Simulation summary

We ran r²SCAN with spin–orbit coupling on francium sodium scandium fluoride (Fr2NaScF6) (Fm-3m, cubic) and found that its energy separation of the spin-split valence bands is 0.00 meV, its linear-in-k valence-band spin-splitting parameter is 0.00 eV Å, its SOC-induced conduction-band spin splitting is 0.00 meV and its k-linear conduction-band spin-splitting coefficient is 0.00 eV Å.

When cesium calcium uranium sulfide (Cs2Ca2US6) (C2/m, monoclinic) is calculated with r²SCAN with spin–orbit coupling, the energy separation of the spin-split valence bands is 0.00 meV, the linear-in-k valence-band spin-splitting parameter is 0.00 eV Å, the SOC-induced conduction-band spin splitting is 0.00 meV and the k-linear conduction-band spin-splitting coefficient is 0.00 eV Å.